Relaxed structures from a DFT study of these cases:
- tetrakis(dimethylamido)hafnium adsorbed on a full inhibitor layer of butanal (bound by butanal → C4H7O* + ½ H2; 5.4 per nm²) on bare Pt(111)
- the reaction Hf(NMe2)4 → C8H23HfN4* + H* (by C-H scission; Hf(NMe2)4 = tetrakis(dimethylamido)hafnium) at a full inhibitor layer of butanal (bound by butanal → C4H7O* + ½ H2; 5.4 per nm²) on bare Pt(111)
- the reaction [C4H7O]* + Hf(NMe2)4 → NMe2* + [C4H7O]Hf(NMe2)3* (Hf(NMe2)4 = tetrakis(dimethylamido)hafnium) at a full inhibitor layer of butanal (bound by butanal → C4H7O* + ½ H2; 5.4 per nm²) on bare Pt(111)
- the reaction Hf(NMe2)4 → Hf(NMe2)3* + NMe2* (Hf(NMe2)4 = tetrakis(dimethylamido)hafnium) at a full inhibitor layer of butanal (bound by butanal → C4H7O* + ½ H2; 5.4 per nm²) on bare Pt(111)
- tetrakis(dimethylamido)hafnium adsorbed on a full inhibitor layer of butanal (bound by butanal → C4H7O* + ½ H2; 5.4 per nm²), less one molecule per cell, on bare Pt(111)
- the reaction Hf(NMe2)4 → C8H23HfN4* + H* (by C-H scission; Hf(NMe2)4 = tetrakis(dimethylamido)hafnium) at a full inhibitor layer of butanal (bound by butanal → C4H7O* + ½ H2; 5.4 per nm²), less one molecule per cell, on bare Pt(111)
- the reaction [C4H7O]* + Hf(NMe2)4 → NMe2* + [C4H7O]Hf(NMe2)3* (Hf(NMe2)4 = tetrakis(dimethylamido)hafnium) at a full inhibitor layer of butanal (bound by butanal → C4H7O* + ½ H2; 5.4 per nm²), less one molecule per cell, on bare Pt(111)
- the reaction Hf(NMe2)4 → Hf(NMe2)3* + NMe2* (Hf(NMe2)4 = tetrakis(dimethylamido)hafnium) at a full inhibitor layer of butanal (bound by butanal → C4H7O* + ½ H2; 5.4 per nm²), less one molecule per cell, on bare Pt(111)

They can include metastable forms and reference structures, such as a clean host or a free molecule. Learned potentials proposed many of the starting structures, and made any amorphous part.

A slab (C44H87HfN4O9Pt100), relaxed in r2SCAN+rVV10 with the first 50 atoms held:
245
Lattice="13.878 0 0 -6.939 12.0187 0 0 0 32.5" pbc="T T F"
Pt 0 1.602 6
Pt 2.776 1.602 6
Pt 5.551 1.602 6
Pt 8.327 1.602 6
Pt 11.102 1.602 6
Pt -1.388 4.006 6
Pt 1.388 4.006 6
Pt 4.163 4.006 6
Pt 6.939 4.006 6
Pt 9.715 4.006 6
Pt -2.776 6.41 6
Pt 0 6.41 6
Pt 2.776 6.41 6
Pt 5.551 6.41 6
Pt 8.327 6.41 6
Pt -4.163 8.814 6
Pt -1.388 8.814 6
Pt 1.388 8.814 6
Pt 4.163 8.814 6
Pt 6.939 8.814 6
Pt -5.551 11.217 6
Pt -2.776 11.217 6
Pt 0 11.217 6
Pt 2.776 11.217 6
Pt 5.551 11.217 6
Pt 1.388 0.801 8.266
Pt 4.163 0.801 8.266
Pt 6.939 0.801 8.266
Pt 9.715 0.801 8.266
Pt 12.49 0.801 8.266
Pt 0 3.205 8.266
Pt 2.776 3.205 8.266
Pt 5.551 3.205 8.266
Pt 8.327 3.205 8.266
Pt 11.102 3.205 8.266
Pt -1.388 5.609 8.266
Pt 1.388 5.609 8.266
Pt 4.163 5.609 8.266
Pt 6.939 5.609 8.266
Pt 9.715 5.609 8.266
Pt -2.776 8.012 8.266
Pt 0 8.012 8.266
Pt 2.776 8.012 8.266
Pt 5.551 8.012 8.266
Pt 8.327 8.012 8.266
Pt -4.163 10.416 8.266
Pt -1.388 10.416 8.266
Pt 1.388 10.416 8.266
Pt 4.163 10.416 8.266
Pt 6.939 10.416 8.266
Pt 2.8 0.01 10.544
Pt 8.365 0.003 10.508
Pt 11.163 0.042 10.546
Pt -1.356 2.414 10.506
Pt 1.432 2.439 10.491
Pt 4.223 2.383 10.526
Pt 6.973 2.4 10.499
Pt -2.732 4.791 10.522
Pt 2.776 4.814 10.534
Pt 8.382 4.804 10.484
Pt 5.571 4.854 10.486
Pt -4.107 7.24 10.518
Pt 1.404 7.194 10.527
Pt 6.945 7.218 10.5
Pt -2.737 9.611 10.524
Pt 0.048 9.607 10.485
Pt 2.844 9.61 10.518
Pt 5.59 9.621 10.504
Pt -1.335 12.017 10.55
Pt 9.748 2.4 10.606
Pt -1.338 7.169 10.578
Pt 4.215 7.245 10.593
Pt -5.476 9.637 10.577
Pt -6.89 11.986 10.564
Pt 0.032 4.811 10.656
Pt 0.126 1.616 12.714
Pt 4.259 4.049 12.73
Pt 6.981 4.05 12.711
Pt 8.334 6.465 12.692
Pt 7.068 8.833 12.74
Pt 2.839 11.258 12.742
Pt 2.907 1.637 12.793
Pt 8.454 1.644 12.84
Pt -2.628 6.408 12.809
Pt 2.879 6.45 12.774
Pt -1.278 8.829 12.772
Pt 1.506 8.822 12.765
Pt -2.646 11.238 12.778
Pt 0.101 11.168 12.835
Pt 5.724 11.249 12.819
Pt 5.679 1.628 12.911
Pt 11.215 1.65 12.943
Pt -1.193 4.042 12.868
Pt 9.719 4.087 12.884
Pt 1.537 4.016 13.04
Pt -4.036 8.797 12.972
Pt 4.261 8.865 12.959
Pt 5.616 6.413 13.061
Pt 0.156 6.481 13.13
Pt -5.401 11.253 13.051
H 0.239 10.916 14.353
C 6.308 1.711 14.74
C 9.759 4.782 14.699
C 4.564 9.579 14.726
C 11.589 2.17 14.766
C 1.795 3.309 14.832
O 5.239 10.624 14.846
O 10.414 5.807 14.915
C -3.692 8.729 14.906
C -4.938 11.503 14.943
O 7.517 1.59 14.989
O 2.45 2.267 14.974
O -1.696 3.241 14.982
C 5.791 6.122 14.998
C 0.292 6.83 15.063
O -3.771 11.487 15.294
H 8.578 7.476 15.444
O -2.581 8.922 15.367
H 4.671 2.742 15.549
H 4.339 4.679 15.508
H -1.228 5.406 15.501
H 3.697 6.286 15.461
H -1.706 7.056 15.547
H 7.964 4.189 15.579
O 6.847 6.249 15.582
O 1.231 7.38 15.609
H 8.242 9.149 15.633
H 0.401 0.614 15.728
H 11.687 0.367 15.825
H 10.107 1.085 15.805
C 9.024 4.138 15.845
H 0.167 4.167 15.838
C 4.564 5.711 15.806
C 9.024 8.403 15.809
H 3.102 8.503 15.826
H -1.319 11.135 15.824
H 4.664 1.071 15.909
C 11.17 1.324 15.939
C 5.337 1.937 15.864
H 9.257 3.072 15.857
C -0.908 6.382 15.853
H 7.111 10.925 15.888
C 4.088 8.941 15.995
C -6.013 11.707 15.997
C 1.207 3.948 16.066
H 1.707 4.913 16.197
H 4.772 8.105 16.157
H 0.963 11.676 16.239
H 1.224 9.944 16.526
H 3.571 10.789 16.934
C -1.396 10.936 16.893
H 0.811 2.11 17.03
C 0.956 10.894 17
H 6.544 3.202 17.07
H 8.938 5.849 17.092
C 6.009 2.259 17.187
C 9.31 4.831 17.169
C 4.129 9.886 17.188
C 11.464 1.964 17.289
C 1.305 3.045 17.289
H 11.033 2.965 17.319
H 10.394 4.913 17.291
C 4.798 5.839 17.31
C -4.482 8.298 17.28
H 5.158 10.217 17.348
H -2.391 10.854 17.318
H 6.781 1.515 17.407
H 12.543 2.109 17.376
C -0.755 6.422 17.365
H -3.792 7.459 17.413
H -1.645 8.385 17.427
C -5.421 11.739 17.404
H 2.248 0.531 17.463
H 2.349 2.776 17.46
H 5.3 6.788 17.517
H 5.504 5.072 17.638
H -3.922 9.187 17.581
H -4.854 10.82 17.552
N -0.366 10.78 17.633
H 0.185 5.965 17.672
H 2.782 6.487 17.747
H 0.106 8.354 17.681
H -1.56 5.823 17.801
H 1.688 11.129 17.773
H 7.594 7.239 17.853
C -0.835 7.841 17.911
H 3.053 4.77 18.005
H 4.221 3.069 18.085
C 3.509 5.753 18.107
H 7.492 8.982 18.054
C 8.161 8.123 18.155
H 9.882 0.927 18.336
C 5.011 2.361 18.329
H 2.578 8.855 18.293
H -0.109 0.759 18.415
H 8.884 3.084 18.394
H -0.376 3.8 18.445
C 8.698 4.161 18.39
H 7.617 4.31 18.429
H 11.467 0.19 18.549
C 10.947 1.144 18.461
H 4.534 1.395 18.53
C 3.579 9.263 18.461
H 6.73 11.026 18.514
C -6.455 11.869 18.513
C 0.686 3.58 18.574
H 4.204 8.437 18.807
H 1.171 4.493 18.923
H -0.999 7.801 18.996
H 3.681 5.93 19.173
H 8.418 8.019 19.213
H 5.48 2.709 19.253
H 9.116 4.577 19.311
H 3.516 9.997 19.27
H 11.069 1.683 19.404
H 0.777 2.836 19.37
H 6.696 0.925 19.537
H 1.349 7.324 19.48
H -5.975 11.896 19.496
H 8.393 1.343 19.782
H -2.897 8.76 19.825
Hf -0.364 10.107 19.789
H -4.114 10.032 19.862
C 7.529 0.849 20.239
C -3.228 9.644 20.381
C 1.069 7.335 20.533
N -2.182 10.654 20.457
N 0.87 11.478 20.554
H 3.438 0.262 20.695
H 0.511 6.409 20.741
N 0.293 8.51 20.862
H 2.9 11.787 21.024
H 7.259 1.42 21.14
H 1.999 7.295 21.119
C -2.636 11.816 21.189
H 5.09 0.547 21.261
H -3.541 9.311 21.381
C 1.993 11.347 21.46
H 2.188 10.296 21.671
H -2.948 11.547 22.209
C -0.084 8.515 22.267
H 1.801 11.867 22.408
H -0.689 7.634 22.526
H -0.669 9.407 22.513
H 0.801 8.51 22.919

A slab (C44H87HfN4O9Pt100), relaxed in r2SCAN+rVV10 with the first 50 atoms held:
245
Lattice="13.878 0 0 -6.939 12.0187 0 0 0 32.5" pbc="T T F"
Pt 0 1.602 6
Pt 2.776 1.602 6
Pt 5.551 1.602 6
Pt 8.327 1.602 6
Pt 11.102 1.602 6
Pt -1.388 4.006 6
Pt 1.388 4.006 6
Pt 4.163 4.006 6
Pt 6.939 4.006 6
Pt 9.715 4.006 6
Pt -2.776 6.41 6
Pt 0 6.41 6
Pt 2.776 6.41 6
Pt 5.551 6.41 6
Pt 8.327 6.41 6
Pt -4.163 8.814 6
Pt -1.388 8.814 6
Pt 1.388 8.814 6
Pt 4.163 8.814 6
Pt 6.939 8.814 6
Pt -5.551 11.217 6
Pt -2.776 11.217 6
Pt 0 11.217 6
Pt 2.776 11.217 6
Pt 5.551 11.217 6
Pt 1.388 0.801 8.266
Pt 4.163 0.801 8.266
Pt 6.939 0.801 8.266
Pt 9.715 0.801 8.266
Pt 12.49 0.801 8.266
Pt 0 3.205 8.266
Pt 2.776 3.205 8.266
Pt 5.551 3.205 8.266
Pt 8.327 3.205 8.266
Pt 11.102 3.205 8.266
Pt -1.388 5.609 8.266
Pt 1.388 5.609 8.266
Pt 4.163 5.609 8.266
Pt 6.939 5.609 8.266
Pt 9.715 5.609 8.266
Pt -2.776 8.012 8.266
Pt 0 8.012 8.266
Pt 2.776 8.012 8.266
Pt 5.551 8.012 8.266
Pt 8.327 8.012 8.266
Pt -4.163 10.416 8.266
Pt -1.388 10.416 8.266
Pt 1.388 10.416 8.266
Pt 4.163 10.416 8.266
Pt 6.939 10.416 8.266
Pt 8.377 0.004 10.504
Pt -1.357 2.415 10.507
Pt 1.435 2.443 10.491
Pt 4.234 2.387 10.515
Pt 6.98 2.396 10.494
Pt -2.728 4.794 10.521
Pt 2.782 4.817 10.535
Pt 5.571 4.849 10.493
Pt 8.384 4.798 10.487
Pt -4.109 7.228 10.526
Pt 1.407 7.21 10.53
Pt 6.942 7.202 10.5
Pt -2.749 9.598 10.544
Pt 0.041 9.601 10.486
Pt 2.845 9.615 10.53
Pt 5.586 9.618 10.498
Pt -4.14 12.017 10.515
Pt -1.345 12.01 10.537
Pt 11.155 0.039 10.555
Pt 9.753 2.408 10.611
Pt 0.042 4.821 10.638
Pt -1.345 7.168 10.587
Pt 4.216 7.244 10.593
Pt -5.487 9.629 10.562
Pt -6.899 11.993 10.556
Pt 0.132 1.622 12.725
Pt 4.248 4.015 12.737
Pt 6.984 4.042 12.713
Pt 8.318 6.438 12.699
Pt 7.048 8.812 12.714
Pt 2.906 1.633 12.755
Pt 8.467 1.671 12.836
Pt -2.596 6.419 12.835
Pt 2.873 6.44 12.761
Pt -1.305 8.843 12.785
Pt 1.501 8.824 12.782
Pt -2.666 11.227 12.792
Pt 0.058 11.201 12.797
Pt 2.871 11.285 12.788
Pt 5.721 11.255 12.815
Pt 5.684 1.62 12.908
Pt -1.192 4.038 12.854
Pt 9.745 4.105 12.892
Pt 11.229 1.667 12.953
Pt 1.536 3.995 13.049
Pt -4.081 8.761 12.989
Pt 4.288 8.851 12.967
Pt -5.406 11.251 12.992
Pt 5.589 6.371 13.105
Pt 0.157 6.473 13.102
H 1.463 10.489 13.689
C 6.34 1.641 14.733
C 9.849 4.812 14.695
C 4.664 9.545 14.727
C 11.541 2.135 14.809
O 5.327 10.599 14.848
C 1.701 3.38 14.899
O -3.318 5.807 14.901
C -4.871 11.536 14.855
O 7.554 1.559 14.974
C 5.657 5.977 15.036
C 0.455 6.927 14.993
C -4.023 8.66 14.953
O -1.733 3.174 15.088
O -3.683 11.514 15.149
O 2.391 2.404 15.17
H 7.753 8.882 15.277
H 8.351 7.278 15.44
H 4.136 4.58 15.467
H 3.561 6.217 15.459
O 1.545 7.223 15.45
H -1.416 7.706 15.513
H 0.374 0.533 15.62
H 4.641 2.544 15.568
H 8.025 4.312 15.57
H 0.024 4.448 15.625
O -2.999 8.859 15.572
H 9.952 1.068 15.692
O 6.702 6.013 15.653
C 8.589 8.312 15.702
H -1.345 10.737 15.73
H 11.501 0.285 15.793
C 9.081 4.218 15.843
C 4.392 5.595 15.8
H -1.313 6.006 15.75
H 3.303 8.353 15.836
H 4.741 0.868 15.864
C 11.011 1.255 15.913
C 5.36 1.774 15.857
H 9.266 3.143 15.873
C -0.747 6.929 15.891
C 0.975 4.098 16.013
C 4.244 8.878 15.999
H 7.35 10.858 15.989
C -5.895 11.749 15.95
H 0.864 11.373 16.123
H 1.573 4.985 16.237
H 5.003 8.109 16.181
H 1.21 9.71 16.645
C -1.457 10.635 16.813
H 0.263 2.313 16.903
H 3.5 10.664 16.886
H 9.207 5.98 17.035
C 0.883 10.698 16.983
H 6.523 3.024 17.133
H 2.166 1.007 17.242
C 5.974 2.084 17.21
C 0.771 3.218 17.238
C 9.379 4.912 17.163
C 8.725 8.496 17.207
C 4.163 9.845 17.172
H -2.467 10.549 17.199
C 1.692 0.028 17.297
C 11.221 1.836 17.306
H 10.97 2.896 17.292
C 4.605 5.669 17.312
H 5.139 10.31 17.347
H 10.446 4.806 17.377
C -0.405 7.151 17.354
H -4.897 9.538 17.406
H 6.718 1.326 17.48
H 5.118 6.603 17.547
H 0.151 8.088 17.458
H -4.43 11.34 17.452
H 12.28 1.792 17.559
H 1.74 2.894 17.625
H 5.296 4.879 17.62
H -4.303 7.909 17.56
H 6.612 8.693 17.642
N -0.45 10.595 17.602
H 0.282 6.371 17.687
H 1.595 11.065 17.721
H 2.613 6.359 17.803
H 7.235 7.058 17.835
H 4.085 2.839 17.938
H -0.971 4.28 17.975
H 2.833 4.625 18.024
H -2.268 6.283 18.02
H -2.277 8.033 17.989
C 7.474 8.112 17.98
H 9.344 1.136 18.082
C 3.323 5.593 18.126
H 7.499 4.625 18.191
C -1.656 7.164 18.216
H -0.157 0.576 18.304
C 4.894 2.186 18.275
C 8.558 4.398 18.333
H 2.703 8.673 18.251
C 10.398 1.138 18.374
H 8.658 3.316 18.448
C -0.032 3.868 18.353
C 3.658 9.171 18.435
H 10.712 0.103 18.524
H 4.45 1.208 18.486
C -6.221 11.961 18.462
H 7.295 10.937 18.597
H 0.524 4.677 18.833
H 4.359 8.409 18.785
H -0.278 3.136 19.127
H 7.596 8.295 19.052
H 5.28 2.592 19.212
H 3.529 5.746 19.189
H 3.511 9.89 19.246
H 10.476 1.655 19.335
H 8.875 4.867 19.269
H -1.43 7.167 19.285
H 1.185 0.26 19.399
H -4.149 9.775 19.413
H -3.192 11.262 19.47
H 0.551 7.611 19.688
H 8.252 0.323 19.769
Hf -0.61 10.398 19.846
H 7.384 1.857 19.868
C -3.49 10.377 20.051
H 2.184 7.797 20.315
C 7.581 0.919 20.402
C 1.127 7.989 20.534
N -2.328 9.623 20.491
N 6.364 0.185 20.694
H -3.319 7.778 20.716
N 0.89 9.408 20.754
H -4.079 10.745 20.902
H 8.142 1.157 21.318
H 5.196 1.851 21.26
C -2.688 8.473 21.287
H 0.858 7.399 21.422
H 2.813 9.788 21.542
C 5.502 0.865 21.633
H -1.794 7.937 21.61
H 4.603 0.277 21.818
C 1.754 9.909 21.808
H 1.564 10.964 22.001
H -3.249 8.774 22.182
H 6.014 1.02 22.593
H 1.588 9.358 22.744

A slab (C36H63O9Pt100), relaxed in r2SCAN+rVV10 with the first 50 atoms held:
208
Lattice="13.878 0 0 -6.939 12.0187 0 0 0 27.5" pbc="T T F"
Pt 0 1.602 6
Pt 2.776 1.602 6
Pt 5.551 1.602 6
Pt 8.327 1.602 6
Pt 11.102 1.602 6
Pt -1.388 4.006 6
Pt 1.388 4.006 6
Pt 4.163 4.006 6
Pt 6.939 4.006 6
Pt 9.715 4.006 6
Pt -2.776 6.41 6
Pt 0 6.41 6
Pt 2.776 6.41 6
Pt 5.551 6.41 6
Pt 8.327 6.41 6
Pt -4.163 8.814 6
Pt -1.388 8.814 6
Pt 1.388 8.814 6
Pt 4.163 8.814 6
Pt 6.939 8.814 6
Pt -5.551 11.217 6
Pt -2.776 11.217 6
Pt 0 11.217 6
Pt 2.776 11.217 6
Pt 5.551 11.217 6
Pt 1.388 0.801 8.266
Pt 4.163 0.801 8.266
Pt 6.939 0.801 8.266
Pt 9.715 0.801 8.266
Pt 12.49 0.801 8.266
Pt 0 3.205 8.266
Pt 2.776 3.205 8.266
Pt 5.551 3.205 8.266
Pt 8.327 3.205 8.266
Pt 11.102 3.205 8.266
Pt -1.388 5.609 8.266
Pt 1.388 5.609 8.266
Pt 4.163 5.609 8.266
Pt 6.939 5.609 8.266
Pt 9.715 5.609 8.266
Pt -2.776 8.012 8.266
Pt 0 8.012 8.266
Pt 2.776 8.012 8.266
Pt 5.551 8.012 8.266
Pt 8.327 8.012 8.266
Pt -4.163 10.416 8.266
Pt -1.388 10.416 8.266
Pt 1.388 10.416 8.266
Pt 4.163 10.416 8.266
Pt 6.939 10.416 8.266
Pt 2.789 0.011 10.516
Pt 8.379 0.013 10.493
Pt -1.373 2.397 10.508
Pt 1.432 2.44 10.485
Pt 4.235 2.392 10.525
Pt 6.978 2.392 10.5
Pt -2.739 4.787 10.505
Pt 5.588 4.838 10.496
Pt 8.393 4.795 10.5
Pt -4.101 7.234 10.518
Pt 1.428 7.22 10.507
Pt 6.945 7.199 10.502
Pt -2.75 9.622 10.536
Pt 0.04 9.615 10.467
Pt 2.862 9.613 10.525
Pt 5.591 9.599 10.505
Pt 11.169 0.029 10.556
Pt 9.746 2.398 10.634
Pt 0.057 4.82 10.581
Pt 2.799 4.828 10.559
Pt -1.342 7.177 10.563
Pt 4.198 7.21 10.636
Pt -5.487 9.62 10.561
Pt -6.895 11.985 10.56
Pt -1.375 12.017 10.56
Pt 0.092 1.609 12.729
Pt 4.256 4.032 12.732
Pt 7.019 4.042 12.723
Pt 8.375 6.443 12.707
Pt 7.073 8.803 12.733
Pt 1.486 8.911 12.749
Pt 2.89 1.657 12.758
Pt -1.248 4.004 12.767
Pt -2.58 6.411 12.823
Pt -1.28 8.877 12.761
Pt 0.108 11.214 12.759
Pt 5.688 11.238 12.842
Pt -2.661 11.275 12.831
Pt 2.843 11.27 12.769
Pt 8.471 1.679 12.859
Pt 9.792 4.098 12.946
Pt 0.15 6.464 12.939
Pt 2.908 6.515 12.861
Pt 5.678 1.641 12.953
Pt 11.213 1.628 13.031
Pt 1.498 3.976 12.979
Pt -4.032 8.765 12.964
Pt 4.29 8.894 12.993
Pt -5.434 11.24 12.955
Pt 5.639 6.384 13.069
C 10.011 4.806 14.749
C 0.816 6.855 14.72
C 6.411 1.528 14.752
C 1.674 3.371 14.841
C 4.755 9.454 14.788
C -4.782 11.497 14.771
O 7.649 1.552 14.885
O -3.112 5.776 14.914
O 2.037 6.725 14.926
C -3.724 8.671 14.922
O 5.38 10.521 14.933
O -3.561 11.439 14.944
C 11.433 1.93 14.961
C 5.867 5.949 14.983
O 2.413 2.428 15.104
H 4.573 4.284 15.179
O 12.092 2.879 15.338
H -0.611 8.187 15.429
O -2.631 8.852 15.392
H 8.089 8.889 15.405
H 0 4.485 15.523
H 8.718 7.301 15.538
H 3.836 5.795 15.599
O 6.882 6.244 15.573
H 0.538 0.499 15.66
H 9.663 1.077 15.733
H 8.198 4.455 15.702
C 4.758 5.225 15.722
H 4.079 12.015 15.717
H 4.949 0.475 15.813
C -0.087 7.309 15.82
H 3.657 7.928 15.79
C 8.96 8.338 15.776
H 9.333 3.162 15.91
C 0.914 4.068 15.944
C 9.253 4.25 15.92
H -0.885 6.566 15.941
C 10.735 1.023 15.953
C 5.565 1.365 15.977
H 4.84 2.186 16.001
C 4.447 8.642 16.014
C -5.684 11.742 15.953
H 7.584 10.84 16.08
H 1.549 4.91 16.236
H 5.364 8.07 16.208
H 0.035 2.334 16.832
H 1.328 8.446 16.949
H 3.161 10.02 17.026
H 7.09 0.431 17.15
H 2.453 1.07 17.1
C 0.608 7.643 17.131
C 2.017 0.079 17.226
C 0.603 3.206 17.158
C 5.079 4.981 17.19
H 9.554 5.942 17.188
C 4.095 9.487 17.233
C 6.369 1.245 17.266
H 5.914 4.278 17.263
C 9.663 4.86 17.252
C -4.694 8.526 17.27
H -4.075 11.419 17.336
C 11.041 1.391 17.405
H 6.958 2.155 17.42
H 10.728 4.673 17.417
H 4.863 10.251 17.385
H 10.985 2.476 17.513
H 3.501 3.529 17.478
H 1.188 6.783 17.482
H -4.398 9.556 17.471
H 12.079 1.126 17.628
H 1.525 2.841 17.609
H 5.427 5.913 17.645
H -3.849 7.91 17.589
H -1.102 4.405 17.726
H 7.091 8.811 17.753
H -1.017 8.894 17.826
C 3.873 4.445 17.944
H 3.056 5.172 17.94
H 7.63 7.142 17.893
C 7.93 8.178 18.061
H 9.062 0.957 18.178
C -0.201 3.99 18.183
C -0.403 8.065 18.188
H 7.785 4.562 18.288
H 3.211 7.838 18.331
H 4.944 0.033 18.358
H 0.287 0.696 18.39
C 10.105 0.728 18.407
C 8.844 4.326 18.416
H -1.08 7.24 18.428
H 3.271 11.663 18.409
C 1.141 0.019 18.468
C 5.477 0.98 18.47
H 8.935 3.242 18.507
C 3.95 8.628 18.481
H 4.729 1.766 18.592
H 0.378 4.821 18.593
H -6.188 11.03 18.627
H 4.899 8.15 18.737
H -0.509 3.355 19.016
H 4.116 4.222 18.985
H 8.08 8.326 19.133
H 0.09 8.377 19.11
H 3.633 9.224 19.34
H 1.706 0.304 19.359
H 6.063 0.927 19.39
H 10.31 1.083 19.42
H 9.169 4.768 19.36
